Simulation summary

formula	symmetry	case	method	remark	result
indium(II) sulfide (InS)	Pnnm, no. 58	cadmium atom occupying an indium lattice site	r2SCAN, against HSE06's band edges	-	position of the defect's donor level below E_CBM 1.88 eV; depth of the deepest CTL from the closest band edge 0.50 eV; acceptor transition level relative to the valence band maximum 0.50 eV; classical energy barrier to non-radiative capture at the defect 0.81 eV; acceptor-related emission peak energy 1.23 eV
diamond-cubic germanium	-	substitutional arsenic impurity	a hydrogen-like model (on r2SCAN's band mass)	a hydrogen-like estimate	position of the defect's donor level below E_CBM 0.00 eV; depth of the deepest CTL from the closest band edge 0.00 eV
Be1 Mg1 P4 Sn2	I-4, no. 82	bismuth atom occupying a tin lattice site	r2SCAN, against HSE06's band edges	-	position of the defect's donor level below E_CBM 1.21 eV; acceptor transition level relative to the valence band maximum 1.23 eV; depth of the deepest CTL from the closest band edge 0.67 eV; defect emission peak energy 1.02 eV; classical energy barrier to non-radiative capture at the defect 1.35 eV
yttrium oxytungstate (Y2WO6)	P2/c, no. 13	calcium atom occupying an yttrium lattice site	r2SCAN, against HSE06's band edges	-	position of the defect's donor level below E_CBM 3.84 eV; depth of the deepest CTL from the closest band edge 1.16 eV; calcium acceptor binding energy relative to the top of the valence band 1.16 eV
lead(II) zirconate (PbZrO3)	Pbam, no. 55	manganese atom occupying a zirconium lattice site	r2SCAN, against HSE06's band edges	-	position of the defect's donor level below E_CBM 3.56 eV; acceptor transition level relative to the valence band maximum 1.82 eV; depth of the deepest CTL from the closest band edge 1.82 eV; defect emission peak energy 0.75 eV; classical energy barrier to non-radiative capture at the defect 0.11 eV
S12A7 (Sr12Al14O33)	I-4, no. 82	beryllium interstitial	r2SCAN, against HSE06's band edges	-	position of the defect's donor level below E_CBM 0.14 eV; depth of the deepest CTL from the closest band edge 0.39 eV
hexagonal β-cuprous thiocyanate	-	antimony atom occupying a sulfur lattice site	r2SCAN, against HSE06's band edges	-	position of the defect's donor level below E_CBM 2.65 eV; acceptor transition level relative to the valence band maximum 1.39 eV; depth of the deepest CTL from the closest band edge 1.39 eV
Ba1 N2 Si1	Cmce, no. 64	boron atom occupying a silicon lattice site	r2SCAN, against HSE06's band edges	-	position of the defect's donor level below E_CBM 3.61 eV; depth of the deepest CTL from the closest band edge 0.85 eV; dopant acceptor level above the VBM 0.85 eV
Al3 Ga1 O6	P-1, no. 2	indium interstitial	r2SCAN, against HSE06's band edges	-	position of the defect's donor level below E_CBM 1.37 eV; acceptor transition level relative to the valence band maximum 5.33 eV; depth of the deepest CTL from the closest band edge 2.03 eV
Be1 C1 N2	I-4m2, no. 119	cobalt interstitial	r2SCAN, against HSE06's band edges	-	position of the defect's donor level below E_CBM 2.92 eV; acceptor transition level relative to the valence band maximum 2.97 eV; depth of the deepest CTL from the closest band edge 2.09 eV
tetragonal rutile tin(IV) oxide	-	chromium atom occupying a tin lattice site	r2SCAN, against HSE06's band edges	-	position of the defect's donor level below E_CBM 1.68 eV; acceptor transition level relative to the valence band maximum 2.20 eV; depth of the deepest CTL from the closest band edge 1.15 eV; defect emission peak energy 0.99 eV; classical energy barrier to non-radiative capture at the defect 0.36 eV
Ga7Te10	R32	Sb on Te's site	r2SCAN+rVV10, against HSE06's band edges	-	position of the defect's donor level below E_CBM 0.71 eV; acceptor transition level relative to the valence band maximum 1.09 eV; depth of the deepest CTL from the closest band edge 0.71 eV; defect emission peak energy 0.90 eV; classical energy barrier to non-radiative capture at the defect 1.02 eV
Al2 O5 Sn1	Cmcm, no. 63	iron atom occupying an aluminum lattice site	r2SCAN, against HSE06's band edges	-	position of the defect's donor level below E_CBM 3.22 eV; depth of the deepest CTL from the closest band edge 1.88 eV; acceptor transition level relative to the valence band maximum 4.33 eV
Cd1 Cu2 Ge1 S2 Te2	C2, no. 5	sodium interstitial	a hydrogen-like model (on r2SCAN's band mass)	a hydrogen-like estimate	position of the defect's donor level below E_CBM 0.01 eV; depth of the deepest CTL from the closest band edge 0.01 eV
kyanite (Al2SiO5)	-	magnesium interstitial	r2SCAN, against HSE06's band edges	-	position of the defect's donor level below E_CBM 2.19 eV; depth of the deepest CTL from the closest band edge 2.19 eV
wurtzite indium monoantimonide	-	gallium interstitial	a hydrogen-like model (on r2SCAN+rVV10's band mass)	a hydrogen-like estimate	position of the defect's donor level below E_CBM 0.00 eV; depth of the deepest CTL from the closest band edge 0.00 eV